Calculations on hexagonal cesium indium bromide (Cs3In2Br9) (space group P6_3/mmc) with r²SCAN and r²SCAN+rVV10 yield an electronic part of the relative permittivity (εel) of 3.28, an ionic part of the relative permittivity of 3.35, an index of refraction of 1.81, a Δn of 0.018, an optical reflectivity at photon energies below Eg of 0.083 and an optical polarizability of 50.2 Å³ per formula unit. With DFT-r2SCAN, we obtain for orthorhombic cesium magnesium hydride (Cs4Mg3H10) (space group Cmce) an electronic part of the relative permittivity (εel) of 3.22, an ionic part of the relative permittivity of 5.00, an index of refraction of 1.79, a Δn of 0.023, an optical reflectivity at photon energies below Eg of 0.081 and an optical polarizability of 31.9 Å³ per formula unit. With r²SCAN and r²SCAN+rVV10, we obtain for monoclinic titanium tin oxide (TiSnO3) (space group P2_1/m) an electronic part of the relative permittivity (εel) of 5.63, an ionic part of the relative permittivity of 19.0, an index of refraction of 2.37, a Δn of 0.169, an optical reflectivity at photon energies below Eg of 0.166 and an optical polarizability of 10.2 Å³ per formula unit. Calculations on NaCrSe2 (space group R-3m) with DFT-HSE06 yield an electronic part of the relative permittivity (εel) of 7.49, an index of refraction of 2.74, a Δn of 0.671, an optical reflectivity at photon energies below Eg of 0.216 and an optical polarizability of 13.5 Å³ per formula unit. With PBEsol+U, we obtain for MnCrV4O12 (space group P1) an electronic part of the relative permittivity (εel) of 6.85, an ionic part of the relative permittivity of 6.20, an index of refraction of 2.62, a Δn of 0.558, an optical reflectivity at photon energies below Eg of 0.200 and an optical polarizability of 38.4 Å³ per formula unit. Calculations on tetragonal CaB2C2 (space group I4/mcm) with DFT-r2SCAN yield an electronic part of the relative permittivity (εel) of 12.2, an ionic part of the relative permittivity of 6.57, an index of refraction of 3.50, a Δn of 0.865, an optical reflectivity at photon energies below Eg of 0.308 and an optical polarizability of 9.95 Å³ per formula unit. With DFT-r2SCAN, we obtain for Ca2InGaS5 (space group Cmc21) an electronic part of the relative permittivity (εel) of 5.78, an ionic part of the relative permittivity of 11.0, an index of refraction of 2.40, a Δn of 0.076, an optical reflectivity at photon energies below Eg of 0.170 and an optical polarizability of 28.6 Å³ per formula unit. With DFT-HSE06, we obtain for Tl6TeO6 (space group R-3) an electronic part of the relative permittivity (εel) of 6.43, an index of refraction of 2.54, a Δn of 0.050, an optical reflectivity at photon energies below Eg of 0.189 and an optical polarizability of 39.0 Å³ per formula unit. Calculations on Cs2VO(P2O7) (space group Pnma) with DFT-HSE06 yield an electronic part of the relative permittivity (εel) of 2.51, an index of refraction of 1.58, a Δn of 0.013, an optical reflectivity at photon energies below Eg of 0.051 and an optical polarizability of 18.6 Å³ per formula unit. With DFT-r2SCAN, we obtain for orthorhombic calcium tantalum oxynitride (space group Pmc2_1) an electronic part of the relative permittivity (εel) of 6.09, an ionic part of the relative permittivity of 56.0, an index of refraction of 2.47, a Δn of 0.423, an optical reflectivity at photon energies below Eg of 0.179 and an optical polarizability of 9.22 Å³ per formula unit. With DFT-HSE06, we obtain for orthorhombic hafnium carbodiimide (space group Pbcn) an electronic part of the relative permittivity (εel) of 3.86, an index of refraction of 1.96, a Δn of 0.545, an optical reflectivity at photon energies below Eg of 0.106 and an optical polarizability of 13.2 Å³ per formula unit. With DFT-HSE06, we obtain for monoclinic Na2Fe(SO4)F3 (space group P2_1/m) an electronic part of the relative permittivity (εel) of 2.40, an index of refraction of 1.55, a Δn of 0.080, an optical reflectivity at photon energies below Eg of 0.047 and an optical polarizability of 10.3 Å³ per formula unit. Calculations on AgZnGaF6 (space group P-31c) with DFT-HSE06 yield an electronic part of the relative permittivity (εel) of 2.22, an index of refraction of 1.49, a Δn of 0.028, an optical reflectivity at photon energies below Eg of 0.039 and an optical polarizability of 8.45 Å³ per formula unit. Calculations on monoclinic calcium hafnium oxide (Ca4Hf4O11) (space group Pm) with DFT-r2SCAN yield an electronic part of the relative permittivity (εel) of 5.19, an ionic part of the relative permittivity of 28.7, an index of refraction of 2.28, a Δn of 0.080, an optical reflectivity at photon energies below Eg of 0.152 and an optical polarizability of 35.4 Å³ per formula unit. Calculations on AgZnIrF6 (space group P-31c) with DFT-HSE06 yield an electronic part of the relative permittivity (εel) of 2.53, an index of refraction of 1.59, a Δn of 0.072, an optical reflectivity at photon energies below Eg of 0.052 and an optical polarizability of 10.4 Å³ per formula unit. Calculations on monoclinic Ba2GaSbO (space group P2_1/m) with r²SCAN and r²SCAN+rVV10 yield an electronic part of the relative permittivity (εel) of 9.80, an ionic part of the relative permittivity of 8.38, an index of refraction of 3.13, a Δn of 0.690, an optical reflectivity at photon energies below Eg of 0.266 and an optical polarizability of 26.6 Å³ per formula unit.